Calculated properties

Hg2CdTe3 (space group Cc) / HSE06 with spin–orbit coupling / S (undoped, highest-σ direction, 300 K) -247 μV K⁻¹ / S (undoped, highest-σ direction, 600 K) -137 μV K⁻¹ / S (undoped, highest-σ direction, 900 K) -104 μV K⁻¹ / Seebeck coeff. (intrinsic, 2nd most conductive direction, 300 K) -248 μV K⁻¹ / Seebeck coeff. (intrinsic, 2nd most conductive direction, 600 K) -136 μV K⁻¹ / Seebeck coeff. (intrinsic, 2nd most conductive direction, 900 K) -104 μV K⁻¹